Calculated properties

According to DFT-PBE, SrMgCl₄ (R3̄m, rhombohedral) has an enthalpy of formation of -2.0 eV atom⁻¹.
According to MACE-MPA-0 (machine-learned potential), In2Ga2SbBi3 (Pm) has a volume per atom of 30 Å³/atom.
At the PBE+D3(BJ) level, an atomically thin sheet of BiInTe₃ (remark: doubtful) shows an electron affinity χ of 4.6 eV.
At the PW91 level, AgCu₃In₂ (Amm2, orthorhombic) (+1.2% (001) biaxial strain) shows a density of states within about 0.2 eV of the Fermi energy of 0.256 states/eV per atom.